First-principles data

Formula & Space group & System & Theory & Remark & Result \\
\hline
α-quartz silicon dioxide & P3$_{2}$21, #154 & H$_\text{i}$-C$_\text{O}$ associate, charge -1, C1 symmetry, local vibrational mode: the 2nd highest of 2, a bend or wag of H across its bond to C, in a phonon gap & r2SCAN meta-GGA & its lab check passed, but had no case like this & harmonic vibrational frequency shift on substituting ¹³C for the defect's ¹²C -1.3 cm⁻¹ \\
the gas-phase reaction WCl5(NCO) → WCl5 + NCO & - & - & r2SCAN-D4//PBE0-D3(BJ) & not checked against measurements; spin-orbit coupling is treated only roughly & BDE_298 274.1 kJ mol⁻¹ \\